Simulation summary

[DD-RSH-CAM] Sn2Ge2Se3Te [Pm], +3% uniaxial strain along [010]: theoretical band-gap energy = 0.92 eV